Calculated properties

Compound  Space group  Case  Method  Result
sapphire (aluminum oxide)  -  O_i–O_i, q = +2, point group C1  RPBE at r²SCAN's lattice  smallest bond length r(O–O) in the defect center 1.367 Å; 2nd-shortest O-O bond length at the defect 1.370 Å
monoclinic gallium(III) oxide  -  O_i–Hf_Ga, +1 charge state, on 6-fold gallium and 3-fold oxygen sites, in C1 symmetry  PBEsol at r²SCAN's lattice  O–O bond length at the defect 1.540 Å
o-hafnia  Pca2_1  O_i–O_i, charge state 0, 3-fold coordinated O site, C1 symmetry  DFT-r2SCAN  smallest bond length r(O–O) in the defect center 1.457 Å; 2nd-shortest O-O bond length at the defect 1.461 Å; total spin magnetic moment 0 μB